* Mg2Cd2SeS3 (Pmm2): r2SCAN meta-GGA ΔH_f -1.15 eV/atom
* Hf4N2AsTe (#187): HSE06 hybrid DFT atomic volume 16.0 Å3/atom
* MgCd2ZnS4 (R3m): AM05+U m_h* (harmonic average over directions) 0.458 mₑ
* In2Ge (#12): HSEsol (remark: without LO-TO splitting) highest-frequency Γ mode without LO–TO splitting 166 cm^-1
* NaGeCl3 (R3c): rSCAN ΔH_f -1.37 eV/atom
* Zn2IrAg (#119): HSE06 hybrid DFT D(E) averaged from about 0.2 eV below to about 0.2 eV above E_F 0.332 states/eV per atom, Fermi velocity averaged over the Fermi surface 7.992 10⁵ m/s
* Hf2PtS3Se3 (P3m1): HSE06 hybrid DFT computed electronic band gap 0.99 eV
* GaInP2 (#156): GFN1-xTB (tight binding) atomic volume 24.1 Å3/atom
* VIrRh (P63/mmc): mBEEF D(E) averaged from about 0.2 eV below to about 0.2 eV above E_F 0.733 states/eV per atom
* Ag4TeS7 (#1): DFT (PBEsol) computed smallest direct gap 1.086 eV
* Cu4AgTi (#216): HSE06 hybrid DFT min. optical phonon freq. at Γ (imag. as negative) 83.44 cm^-1
* Ti4GeC2Sb (#187): optB88-vdW D(E) averaged from about 0.2 eV below to about 0.2 eV above E_F 0.597 states/eV per atom
* Zr3HfP4 (#221): DFT (PBEsol) atomic volume 17.8 Å3/atom
* InSc5 (#189): DFT (PBEsol) bulk elastic modulus 62 GPa
* CdBr2 (cadmium bromide) (#156): DFT-LDA (remark: without LO-TO splitting) highest-frequency Γ mode without LO–TO splitting 199 cm^-1
* La2O2Se (I4/mmm), +1% biaxial strain in the (001) plane, other dimensions held: HSE06 hybrid DFT computed electronic band gap 3.43 eV